DFT results

crystal  space group  theory  remark  magnetic moment [μB per atom]
KMnO2 (potassium manganese oxide)  Pmc21  r²SCAN  -  0.00
Zr-Ti-Al compound ZrTiAl4  F-43m  r²SCAN  -  0.00
CuPt-ordered InGaP2  R3m  r²SCANh  -  0.00
Sc-In compound Sc5In3  P63/mcm  PBE  -  0.00
VMgO4H2  P2/c  r²SCAN+D3  -  0.12
CsBiF6 (cesium bismuth fluoride)  Fm-3m  PBE0  -  0.00
TaNS  P3m1  r²SCAN+rVV10  -  0.00
Mn2NiAuSb2 (manganese nickel gold antimonide)  I-42d  r²SCAN  -  1.50
Cs2MoF4 (cesium molybdenum fluoride)  P4/mmm  r²SCAN+U  -  0.00
Ba2BiUO6 (barium bismuth uranium oxide)  R-3  r²SCAN  -  0.00
Mn-Pd-Pb compound Mn9Pd10Pb  P4/m  r²SCAN  -  0.23
Cu2GaAlS4  P-4m2  r²SCANh  -  0.00
Li2CoSnS4  Pc  PBE  -  0.00
NbBa2SbO6  R3  r²SCAN  -  0.00
BeAgBO3  P21  r²SCAN+rVV10  -  0.00
LaPtCd  P-62m  r²SCAN  -  0.00
Fe2ZnAl5  Pnnm  r²SCAN  -  0.37
TaOsP (tantalum osmium phosphide)  Pnma  r²SCAN  -  0.00
Si3B4O12  P1  PBE  -  0.00
NiAlF6 (nickel aluminum fluoride)  P4/mmm  r²SCAN+U  the magnetic order is undecided  0.12
AgIrO2  R-3m  r²SCAN  -  0.00
RbFeTi3O8 (rubidium iron titanium oxide)  Cm  r²SCAN  -  0.00
CoBr2 (cobalt bromide)  P-3m1  r²SCAN+U+rVV10  -  0.00
Ba-Ag-Bi compound BaAgBi  P63/mmc  r²SCAN  -  0.00